With PBEsol on HSE06 geometries, we obtain for the model's 2 O atoms bonded to two Si and one Hf in the amorphous SiO2 on the channel's lower face in a stack of HfO2 on Si(001) with an interfacial SiO2 layer (remark: atoms' shifts narrowly missed their lab check; one small model of the interface; includes this model's interface dipole) a mean initial-state O 1s binding-energy shift (relative to the mean line inside the amorphous SiO2 on the channel's upper face) of 0.81 eV, a lowest initial-state O 1s binding-energy shift (relative to the mean line inside the amorphous SiO2 on the channel's upper face) of 0.72 eV and a highest initial-state O 1s binding-energy shift (relative to the mean line inside the amorphous SiO2 on the channel's upper face) of 0.91 eV.
Calculations on a free-standing 0.65 nm diameter [100] nanowire of Nb (space group Im-3m) (6 atoms per repeat, 300 K, current along the wire) with PBEsol + non-self-consistent spin-orbit coupling on rescaled r2SCAN geometries (remark: not checked against measurements; functionals differ widely on its moments; its moments gain little, and may vanish with more k-points) yield a ballistic conductance (Fermi level shifted by -0.2 eV) of 7.63 G₀, a ballistic conductance (Fermi level shifted by -0.1 eV) of 7.33 G₀, a ballistic conductance (Fermi level shifted by +0.1 eV) of 5.64 G₀ and a ballistic conductance (Fermi level shifted by +0.2 eV) of 7.57 G₀.
Calculations on vacancy-compensated Gd-doped Pca2₁ HfO2, Gd on 6.25% of cation sites and vacancies on 1.56% of O sites ((001) film with ε_xx = ε_yy = -3% in the film plane, one quasirandom Hf30Gd2O63 supercell, monodomain, index 1 for the long axis, index 3 for the polarization direction relative to fluorite) with r2SCAN (remark: not checked against measurements) yield an elastic constant C11 of 460 GPa, an elastic constant C22 of 398 GPa, an elastic constant C33 of 435 GPa, an elastic constant C23 of 157 GPa, an elastic constant C13 of 148 GPa and an elastic constant C12 of 210 GPa.
With HSE06-D3//r2SCAN+rVV10, we obtain for H2S/α-cristobalite SiO2(101) with 4.9 Si–CH3 nm⁻² (0.61 intact molecules per nm²) (remark: not checked against measurements) an adsorption energy (negative if bound) of -0.27 eV.
With r2SCAN+rVV10, we obtain for the reaction Hf(NMe2)4 → Hf(NMe2)3* + NMe2* (Hf(NMe2)4 = tetrakis(dimethylamido)hafnium) at a full inhibitor layer of benzenethiol (bound by PhSH → C6H5* + S* + ½ H2; 1.9 per nm²) on clean (0001) facet of Ru (surface cell area 1.57 nm²) (remark: not checked against measurements; an unconfirmed saddle; the inhibitors move aside, over an unknown barrier) a transition-state energy (relative to the separated reactants) of 1.40 eV, an activation barrier (from the adsorbed state) of 2.33 eV and a shift of the transition-state energy by the inhibitor (inhibited less uninhibited surface, each at its best site) of 4.59 eV.
Calculations on CH3Cl adsorbed on the Co(0001) surface with optB88-vdW//rev-vdW-DF2 (remark: the same calculation in rev-vdW-DF2 missed its lab check on binding energies) yield a harmonic free energy of adsorption at 10 Pa (200 °C) of 0.57 eV, a harmonic free energy of adsorption at 10 Pa (300 °C) of 0.78 eV and a harmonic free energy of adsorption at 10 Pa (400 °C) of 0.99 eV.
Calculations on interstitial boron (B_{i}) in silicon (+1 charge state, 1 × 10²⁰ defects per cm³, at 300 K within the relaxation time approximation, excluding scattering by free carriers) with HSE06 (partly with r2SCAN force constants) + T-matrix and Boltzmann transport (remark: the same calculation in r2SCAN missed its lab check on dopants that give free carriers; from a small supercell, whose images affect the defect strongly) yield a phonon frequency (below which 50% of the heat is carried) of 1.8 THz and a phonon mean free path (below which 50% of the heat is carried) of 1500 nm.
Calculations on a C atom (bonded to 2 C and O) of intact adsorbed acetylacetone (enol) on hydroxylated monoclinic ZrO2(-111), with 4.5 bridging OH per nm² (coverage 0.75 per nm²) with r2SCAN on r2SCAN+rVV10 geometries (remark: at best metastable, as a reacted form is lower; a bond of the surface opens) yield a Bader charge of C (ground state) of 0.33 e, a Bader charge of C (with the core hole, counting its charge) of -0.61 e and an adsorbate's gain of Bader electrons with the core hole (which overstates the charge transfer) of 0.21.
Calculations on the reaction Ga (second layer) + Si (top layer) → Ga (top layer) + Si (second layer) (direct exchange between the top two layers; the two bonded atoms swap places directly, with no adatom or vacancy to help) on bare Si(001)-2×1 surface (2.36 nm² supercell) with transition-state theory on r2SCAN+rVV10 (remark: not checked against measurements; a bare dimer is flat rather than buckled in some state; its electronic state is in doubt) yield a log10 of the rate constant of crossing the barrier in s⁻¹ (400 °C) of 3.7, a log10 of the rate constant of crossing the barrier in s⁻¹ (600 °C) of 5.9, a log10 of the rate constant of crossing the barrier in s⁻¹ (800 °C) of 7.3 and a log10 of the rate constant of crossing the barrier in s⁻¹ (1000 °C) of 8.3.
Calculations on the reaction SiOH* → OH* + Si* on Mo(110) with rev-vdW-DF2 yield a O-Si distance in the transition state (breaking bond) of 2.38 Å, a magnitude of the transition state's imaginary frequency (rigid slab) of 139 cm-1, a net Bader charge on the adsorbate in the transition state of -0.62 e and a zero-point correction to the forward barrier of -0.02 eV.
Calculations on initially bare amorphous HfO2, after replacing 5.0 O per nm² by 2 Cl each (1.20 nm² cell) with rev-vdW-DF2//r2SCAN+rVV10 (remark: a rebuilt layer, which a real surface needn't reach; one patch of a glass that a learned potential made) yield a shift of the vacuum level from the unmodified surface (against the potential deep in the slab) of 1.35 eV.
Calculations on the silicon–hydrogen complex (Si_{N}–H_{i}) in β-silicon nitride (charge -1, spin 1/2, on the N site with 3 Si at a mean 1.74 Å, about C1 symmetry, nucleus: Si with 3 N at 1.71 to 1.79 Å and 1 Si at 2.14 Å, 2.14 Å from the atom with the most spin) with r2SCAN on HSE06 geometries (remark: this charge is never the stable one; the isotropic part lacks core polarization) yield an isotropic ²⁹Si hyperfine coupling a of 25.6 MHz and an axial ²⁹Si hyperfine coupling b (A∥ = a + 2b) of -2.60 MHz.